Computed values

[HSE06-D3//r2SCAN+rVV10] adsorbed HCOOH on a dried amorphous SiO2 surface having strained, exposed Si atoms and 1.4 free OH groups per nm², coverage 0.69 per nm², reacted: split into CHO2 (on Si) and H (on O), 1 O-H bond opened (remark: the same calculation in r2SCAN+rVV10 missed its lab check; one small patch, and a learned potential made the glass; the surface is metastable, as it has a lower form; other products may be lower): reaction energy for chemisorption from the gas, with reaction at the surface (negative = exothermic) = -2.86 eV
[rev-vdW-DF2//r2SCAN+rVV10] F2 on a Si(100)-(2×1) slab whose dimer atoms each carry one H, coverage 0.85 per nm², reacted: split into 2 × F (on Si), 1 F-F bond opened (remark: not checked against measurements): reaction energy for chemisorption from the gas, with reaction at the surface (negative = exothermic) = -7.84 eV
[r2SCAN+rVV10] acetylacetone (enol) adsorbed on hydroxylated monoclinic HfO2(-111), with 2.3 terminal OH, 2.3 bridging OH and 2.3 H2O per nm², coverage 0.76 per nm², reacted: split into C5H7O2 (on Hf) and H (on O), 1 O-H bond opened (remark: not checked against measurements; other products may be lower): reaction energy for chemisorption from the gas, with reaction at the surface (negative = exothermic) = -1.47 eV